Simulation summary

orthorhombic K2S3 (No. 36), (110) surface, K-terminated, with S and S beneath, from the bulk band edges by HSE06 -> EA 2.1 eV
orthorhombic Sr2HfS4 (No. 55), (021) surface, terminated by half a plane of S, with half a plane of S and Sr beneath, from the bulk band edges by HSE06 -> EA 3.3 eV
tetragonal CdZnGe2P4 (No. 82), (001) surface, terminated by half a plane of P, with CdGe beneath, from the bulk band edges by HSE06 -> EA 3.9 eV
rhombohedral RbSbF6 (No. 148), (10-11) surface, terminated by half a plane of Rb, with F beneath, from the bulk band edges by r2SCAN -> EA 2.2 eV
tetragonal Zn2GeSiAs4 (No. 82), (001) surface, terminated by half a plane of ZnGe, with 2 As beneath, from the bulk band edges by HSE06 -> EA 3.2 eV
tetragonal Sb2O(SO4)2 (No. 92), (001) surface, O-terminated, with SbO beneath, from the bulk band edges by r2SCAN -> EA 2.4 eV
2H delafossite CuAlO2, (10-11) surface, terminated by half a plane of Al, with O beneath, from the bulk band edges by r2SCAN -> EA 1.8 eV
orthorhombic Sr2Si5N8 (No. 31), (001) surface, Si-terminated, with Sr beneath, from the bulk band edges by HSE06 -> EA -0.5 eV
cubic Ba6ZrS8 (No. 225), (100) surface, S-terminated, with Ba4S2 beneath, from the bulk band edges by HSE06 -> EA 1.7 eV
α'-Sr2SiO4, (100) surface, terminated by half a plane of Sr2O2, with Sr, O, 2 O, Si, Si, 2 O, O, Sr and Sr2O2 beneath, from the bulk band edges by r2SCAN -> EA -0.9 eV
tetragonal ordered Mg0.4Cd0.6Se (No. 119), (001) surface, terminated by half a plane of Cd, with Se, Mg, Se, Cd, Se and Mg beneath, from the bulk band edges by HSE06 -> EA 4.0 eV
tetragonal CuIn2AsTe2 (No. 119), (001) surface, terminated by half a plane of Cu, with Te beneath, from the bulk band edges by r²SCAN+rVV10 -> EA 4.6 eV
Ca2FeN2 (C2/m), (001) surface, ending in Ca over N, from the bulk band edges by r2SCAN -> EA 1.7 eV
rhombohedral RbCeTe2 (No. 166), (10-14) surface, Te-terminated, with RbCe beneath, from the bulk band edges by r²SCAN+rVV10 -> EA 3.0 eV
cubic Tl4SrMn3F12 (No. 229), (100) surface, SrMn3F8-terminated, with F beneath, from the bulk band edges by HSE06 -> EA 1.5 eV
tetragonal ordered Mg0.25Zn0.75Se (No. 121), (110) surface, MgZnSe2-terminated, with Zn2Se2 beneath, from the bulk band edges by r2SCAN -> EA 3.8 eV
tetragonal ordered In0.5Al0.5Sb (No. 122), (110) surface, Sb-terminated, with InAl beneath, from the bulk band edges by r²SCAN+rVV10 -> EA 3.8 eV
monoclinic Ca5CoO6 (No. 12), (111) surface, Ca2O2-terminated, with CaCoO2 beneath, from the bulk band edges by r²SCAN+U -> EA 0.9 eV
chalcopyrite BeSnAs2, (001) surface, terminated by half a plane of As, with BeSn beneath, from the bulk band edges by r2SCAN -> EA 4.2 eV
monoclinic C8H12Li2N2O13 (No. 11), (010) surface, terminated by HO2 (out of C2HO2), with 2 H, 2 C (out of C2HO2), O, O, O, 2 C, 3 H, Li2O3N2, 3 H, 2 C, O, O, O and C2HO2 beneath, from the bulk band edges by HSE06 -> EA 5.2 eV
Te2O3F2 (P-1), (01-1) surface, ending in O over TeF, from the bulk band edges by HSE06 -> EA 2.9 eV
Ni5O6 (C2/m), (131) surface, ending in O over Ni5O4, from the bulk band edges by r2SCAN -> EA 4.9 eV
monoclinic SrMoSiO5 (No. 15), (110) surface, Sr-terminated, with O beneath, from the bulk band edges by r²SCAN+U -> EA 0.9 eV
orthorhombic BeGeN2 (No. 33), (110) surface, GeN-terminated, with GeN and BeN beneath, from the bulk band edges by r2SCAN -> EA 2.4 eV